First-principles data

crystal	space group	case	functional	remark	surface energy [J/m²]
AuIn3	Pmmn	(100) surface, 10.4 Å film	r2SCAN+D3(BJ)-ATM+SOC	doubtful: it includes the strain energy of another functional's geometry	0.74
AlB2-type CrB2 (11-20) surface	#191	5.9 Å slab	r2SCAN+rVV10	doubtful: it includes the strain energy of another functional's geometry	3.16
MnFe2Ni3 intermetallic	#12	(100) face, 11.1 Å slab	r²SCAN	-	2.27
BeCu intermetallic	#221	(110) face, 20.7 Å slab	PET-OMAD-S (machine-learned potential)	-	1.86
VWPd4 intermetallic	#123	(110) face, 7.7 Å slab	r2SCAN+rVV10	doubtful: it includes the strain energy of another functional's geometry	2.54
corundum-type V2O3 (11-20) surface	#167	7.2 Å slab	GGA-PBEsol	doubtful: the cells may be in different spin or electronic states, so their differences needn't come from the stated change	1.47
CoSnF6 (cobalt tin fluoride)	#148	(10-10) face, 4.5 Å slab	GGA-PBEsol	-	0.47
KTlCdSnTe4 (010) surface	#23	12.6 Å slab	MACE-MPA-0 (machine-learned potential)	-	0.09
HfMn2	P63/mmc	(10-10) surface, 12.6 Å film	GGA-PBEsol	-	2.87
Ta5Mo	P-3m1	(10-10) surface, 12.0 Å film	HSE	doubtful: it includes the strain energy of another functional's geometry	3.16
Ni2AgSn4	R-3m	(10-11) surface, 10.9 Å film	PET-OMat-S (machine-learned potential)	-	0.68
TiNb4C4	I4/m	(001) surface, 6.7 Å film	r2SCAN+SOC	-	1.80
ScNb2B6 (scandium niobium boride)	#191	(10-10) face, 13.9 Å slab	GGA-PBEsol	-	3.89
HfTiSe4 (hafnium titanium selenide)	#74	(110) face, 10.3 Å slab	r²SCAN	-	0.44
Ba2In2Bi2P	C2/m	(010) surface, 10.8 Å film	r2SCAN+D3(BJ)	doubtful: it includes the strain energy of another functional's geometry	0.70
YAuO2 (yttrium gold oxide)	#194	(10-10) face, 15.3 Å slab	MACE-MPA-0+D3(BJ) (machine-learned potential)	-	1.03
Nb5Mo4Co	P4/mmm	(110) surface, 4.5 Å film	HSE	doubtful: it includes the strain energy of another functional's geometry	2.70
TlCuBiCl6	C2	(100) surface, 3.5 Å film	r2SCAN+rVV10	doubtful: it includes the strain energy of another functional's geometry	0.25
LaPdPb	P-62m	(10-10) surface, 13.4 Å film	GGA-PBEsol	-	1.10
BaEr2NiO5 (barium erbium nickel oxide)	#71	(100) face, 3.7 Å slab	r2SCAN+SOC	doubtful: it includes the strain energy of another functional's geometry	1.13
LuPb2 intermetallic	#139	(100) face, 5.8 Å slab	MS0	doubtful: it includes the strain energy of another functional's geometry	0.77
Heusler HfNi2Al (110) surface	#225	10.6 Å slab	HSE	doubtful: it includes the strain energy of another functional's geometry	1.80
CeCu2Si2 (cerium copper silicide)	#139	(100) face, 4.0 Å slab	MACE-MPA-0 (machine-learned potential)	-	1.40
La3Pt2In3	P-62m	(10-10) surface, 6.7 Å film	optPBE-vdW	doubtful: it includes the strain energy of another functional's geometry	1.14